Computed values

[SCAN] Ta7Ag in Im-3m: R at 589 nm = 64.73 %, refractive index at 589 nm = 2.776, Im(ñ) at 589 nm = 4.150, refractive index at 193 nm = 1.401, Im(ñ) at 193 nm = 2.889
[DFT (PBEsol)] AlB2-type YB₂, Ti-on-Y substitution (TiY), on 1 of 8 sublattice sites: R at 589 nm = 36.14 %, refractive index at 589 nm = 2.857, Im(ñ) at 589 nm = 1.738, refractive index at 193 nm = 2.254, Im(ñ) at 193 nm = 1.743